Simulation summary

formula & symmetry & functional & result \\
\hline
Cu6GeMoS8 & P63mc & r²SCAN & principal component of the electric field gradient at the germanium site -0.25 ×10²¹ V/m²; EFG asymmetry (Ge) 0.00; magnitude of the Ge quadrupole coupling constant 1.20 MHz; highest NQR transition frequency for Ge 0.200 MHz; principal component of the electric field gradient at the molybdenum site 0.88 ×10²¹ V/m²; EFG asymmetry (Mo) 0.00 \\
CsMnScSe3 & Cmcm & r²SCAN+rVV10 & principal component of the electric field gradient at the cesium site 7.81 ×10²¹ V/m²; EFG asymmetry (Cs) 0.34; magnitude of the Cs quadrupole coupling constant 0.648 MHz; highest NQR transition frequency for Cs 0.137 MHz; principal component of the electric field gradient at the manganese site -2.76 ×10²¹ V/m²; EFG asymmetry (Mn) 0.11 \\
AgC$_4$NH$_3$I & P$\bar{1}$, triclinic & r²SCAN+rVV10 & principal component of the electric field gradient at the silver site -6.29 ×10²¹ V/m²; EFG asymmetry (Ag) 0.48; principal component of the electric field gradient at the nitrogen site -7.04 ×10²¹ V/m²; EFG asymmetry (N) 0.10; magnitude of the N quadrupole coupling constant 3.48 MHz; highest NQR transition frequency for N 2.70 MHz \\
Ga1 In1 Ni1 O4 & Imma, orthorhombic & r²SCAN+U & principal component of the electric field gradient at the nickel site -0.44 ×10²¹ V/m²; EFG asymmetry (Ni) 0.02; magnitude of the Ni quadrupole coupling constant 1.74 MHz; highest NQR transition frequency for Ni 0.871 MHz; principal component of the electric field gradient at the indium site -2.32 ×10²¹ V/m²; EFG asymmetry (In) 0.99 \\
RhZn5 & P-62m & r²SCAN & principal component of the electric field gradient at the rhodium site 0.85 ×10²¹ V/m²; EFG asymmetry (Rh) 0.00 \\
K4 O5 Rb2 Zn2 & C2/m, monoclinic & r²SCAN & principal component of the electric field gradient at the rubidium site -4.20 ×10²¹ V/m²; EFG asymmetry (Rb) 0.95; magnitude of the Rb quadrupole coupling constant 13.6 MHz; highest NQR transition frequency for Rb 7.74 MHz; principal component of the electric field gradient at the zinc site 20.6 ×10²¹ V/m²; EFG asymmetry (Zn) 0.26 \\
In5 Mg4 Sn1 & P4/mmm, tetragonal & r²SCAN & principal component of the electric field gradient at the tin site 2.73 ×10²¹ V/m²; EFG asymmetry (Sn) 0.00 \\
F11 Sn2 Sr1 & Cmmm, orthorhombic & r²SCAN & principal component of the electric field gradient at the strontium site -1.02 ×10²¹ V/m²; EFG asymmetry (Sr) 0.47; magnitude of the Sr quadrupole coupling constant 7.53 MHz; highest NQR transition frequency for Sr 1.23 MHz; principal component of the electric field gradient at the tin site 19.4 ×10²¹ V/m²; EFG asymmetry (Sn) 0.09 \\
Au4 In1 Mg5 & P4/mmm, tetragonal & r²SCAN & principal component of the electric field gradient at the indium site -0.62 ×10²¹ V/m²; EFG asymmetry (In) 0.00; magnitude of the In quadrupole coupling constant 11.5 MHz; highest NQR transition frequency for In 1.91 MHz \\
C$_{13}$H$_{13}$NO$_4$ & C2, monoclinic & r²SCAN+rVV10 & principal component of the electric field gradient at the nitrogen site -3.18 ×10²¹ V/m²; EFG asymmetry (N) 0.12; magnitude of the N quadrupole coupling constant 1.57 MHz; highest NQR transition frequency for N 1.23 MHz \\
Cl6 Hf1 In1 Rb1 & P$\bar{3}$1c, trigonal & r²SCAN+rVV10 & principal component of the electric field gradient at the chlorine site 6.97 ×10²¹ V/m²; EFG asymmetry (Cl) 0.37; magnitude of the Cl quadrupole coupling constant 13.8 MHz; highest NQR transition frequency for Cl 7.04 MHz \\
C10H12F4I2N2O2 & P21/c & r²SCAN+rVV10 & principal component of the electric field gradient at the oxygen site 25.0 ×10²¹ V/m²; EFG asymmetry (O) 0.67; magnitude of the O quadrupole coupling constant 15.5 MHz; highest NQR transition frequency for O 4.32 MHz; principal component of the electric field gradient at the nitrogen site 3.89 ×10²¹ V/m²; EFG asymmetry (N) 0.56 \\
Mo1 S4 V1 & P$\bar{6}$m2, hexagonal & r²SCAN+rVV10 & principal component of the electric field gradient at the vanadium site -5.88 ×10²¹ V/m²; EFG asymmetry (V) 0.00; magnitude of the V quadrupole coupling constant 7.40 MHz; highest NQR transition frequency for V 1.59 MHz; principal component of the electric field gradient at the molybdenum site -7.71 ×10²¹ V/m²; EFG asymmetry (Mo) 0.00 \\
Rh1 Sc2 Y1 & Immm, orthorhombic & r²SCAN & principal component of the electric field gradient at the yttrium site -5.58 ×10²¹ V/m²; EFG asymmetry (Y) 0.27; principal component of the electric field gradient at the scandium site 3.31 ×10²¹ V/m²; EFG asymmetry (Sc) 0.46; magnitude of the Sc quadrupole coupling constant 17.6 MHz; highest NQR transition frequency for Sc 3.69 MHz \\
Bi1 Pd2 Pt5 & Pbam, orthorhombic & r²SCAN & principal component of the electric field gradient at the palladium site -3.87 ×10²¹ V/m²; EFG asymmetry (Pd) 0.55; magnitude of the Pd quadrupole coupling constant 61.8 MHz; highest NQR transition frequency for Pd 17.6 MHz; principal component of the electric field gradient at the bismuth site -11.4 ×10²¹ V/m²; EFG asymmetry (Bi) 0.88 \\
Ca1 Ga1 Si1 Sr1 & Amm2, orthorhombic & r²SCAN & principal component of the electric field gradient at the strontium site 0.63 ×10²¹ V/m²; EFG asymmetry (Sr) 0.79; magnitude of the Sr quadrupole coupling constant 4.66 MHz; highest NQR transition frequency for Sr 0.736 MHz; principal component of the electric field gradient at the calcium site -1.22 ×10²¹ V/m²; EFG asymmetry (Ca) 0.14 \\
Eu1 Pt2 & Fd$\bar{3}$m, cubic & r²SCAN & principal component of the electric field gradient at the europium site 0.00 ×10²¹ V/m² \\
Ag2PbCuBr6 & P1 & r²SCAN+U+rVV10 & principal component of the electric field gradient at the lead site -7.02 ×10²¹ V/m²; EFG asymmetry (Pb) 0.44; principal component of the electric field gradient at the copper site -7.98 ×10²¹ V/m²; EFG asymmetry (Cu) 0.02; magnitude of the Cu quadrupole coupling constant 42.4 MHz; highest NQR transition frequency for Cu 21.2 MHz \\
MgRh2Sb & P4/mmm & r²SCAN & principal component of the electric field gradient at the magnesium site -1.69 ×10²¹ V/m²; EFG asymmetry (Mg) 0.00; magnitude of the Mg quadrupole coupling constant 8.13 MHz; highest NQR transition frequency for Mg 2.44 MHz; principal component of the electric field gradient at the rhodium site -6.25 ×10²¹ V/m²; EFG asymmetry (Rh) 0.30 \\
Ge4 Nb3 Y2 & P2$_1$/c, monoclinic & r²SCAN & principal component of the electric field gradient at the yttrium site -2.52 ×10²¹ V/m²; EFG asymmetry (Y) 0.49 \\
In4 La3 Mg2 & C2/m, monoclinic & r²SCAN & principal component of the electric field gradient at the magnesium site 1.61 ×10²¹ V/m²; EFG asymmetry (Mg) 0.03; magnitude of the Mg quadrupole coupling constant 7.77 MHz; highest NQR transition frequency for Mg 2.33 MHz \\
Ca1 F6 V1 & P$\bar{1}$, triclinic & r²SCAN+U & principal component of the electric field gradient at the calcium site -0.93 ×10²¹ V/m²; EFG asymmetry (Ca) 0.23; magnitude of the Ca quadrupole coupling constant 0.920 MHz; highest NQR transition frequency for Ca 0.196 MHz; principal component of the electric field gradient at the vanadium site 11.4 ×10²¹ V/m²; EFG asymmetry (V) 0.09 \\
Cu1 Ge3 La2 Pt4 & P$\bar{4}$m2, tetragonal & r²SCAN & principal component of the electric field gradient at the lanthanum site -2.62 ×10²¹ V/m²; EFG asymmetry (La) 0.10; magnitude of the La quadrupole coupling constant 13.0 MHz; highest NQR transition frequency for La 2.79 MHz; principal component of the electric field gradient at the copper site 2.66 ×10²¹ V/m²; EFG asymmetry (Cu) 0.00 \\
Li3 Mn1 Se6 Ti2 & P$\bar{1}$, triclinic & r²SCAN & principal component of the electric field gradient at the manganese site 1.69 ×10²¹ V/m²; EFG asymmetry (Mn) 0.08; magnitude of the Mn quadrupole coupling constant 13.5 MHz; highest NQR transition frequency for Mn 4.04 MHz; principal component of the electric field gradient at the titanium site 2.46 ×10²¹ V/m²; EFG asymmetry (Ti) 0.91 \\